Calculated properties

| formula | space group | case | method | remark | result |
|---|---|---|---|---|---|
| tetragonal (P42/nmc) HfO2 co-doped with La on 3.12% and Gd on 3.12% of the cation sites, with compensating vacancies on 1.56% of the O sites | - | stress-free, one quasi-random Hf30LaGdO63 cell | r2SCAN+rVV10 | not checked against measurements; the tetragonal cell is distorted, and is tetragonal only on average; 4f levels left out | theoretical E_gap (counting any defect levels) 4.7 eV |
| freestanding (111)-oriented film of cubic HfO2 (P-43m, 5 cation layers thick) | - | at -6% biaxial strain, bare, held to its symmetry | r2SCAN+rVV10 | the same calculation in HSE06 missed its lab check; keeps its phase only while its symmetry is held; the k-mesh can miss a band edge | IP (bulk VBM, P⁺ surface) 7.62 eV; E_vac − E_VBM(bulk) at the negative polar surface 7.94 eV |
| diamond-cubic Ge | Fd-3m | interstitial Cu | HSE06 | a lower state may be missing; this method missed its lab check | most positive stable charge state 1 e; lowest stable charge state 0.00 e |
| surface-bound AlH(CH3)Cl on aluminum-terminated Al3Ti(110) | - | - | detailed balance with unit sticking on RPBE//rev-vdW-DF2 | the same calculation in rev-vdW-DF2 missed its lab check on binding energies; some starts fell apart, so it may be short-lived | log₁₀ of the desorption rate coefficient in s⁻¹ at 200 °C 6.1; log₁₀ of the desorption rate coefficient in s⁻¹ at 300 °C 8.1; log₁₀ of the desorption rate coefficient in s⁻¹ at 400 °C 9.4 |
| Mo(NH)Br3 adsorbed on Mo/N-terminated β-Mo2N(001) | - | - | rev-vdW-DF2 | this method missed its lab check; the program warned about an electronic state | formation energy referenced to solid Mo and gas-phase HBr, NH3 and H2 -5.75 eV |
| reaction CH2C* → CH2* + C* on Si-terminated ZrSi2(021) (axes c < a < b) | - | - | r2SCAN+rVV10//rev-vdW-DF2 | the same calculation in rev-vdW-DF2 missed its lab check | activation energy (Ea) relative to the adsorbed reactant state 1.40 eV |
| one Ti atom on suspended single-layer 1T-PtSe2 with a closest-spaced pair of V_Se, one per face | - | - | HSE06+rVV10 on r2SCAN+rVV10 geometries | not checked against measurements; may not be converged; a trap on the path costs more to leave | through-plane migration barrier across the sheet from the landing site 0.45 eV |
| β-Si3N4(0001) with 6.0 NH2 and 6.0 NH per nm² | - | reaction N-H* + SiH(NMe2)3 → N-Si(NMe2)3* + H2 (first ligand exchange), 1.50 nm² cell | rev-vdW-DF2//r2SCAN+rVV10 | not checked against measurements; includes a rearrangement after desorption | desorption energy of the gas-phase product -0.56 eV |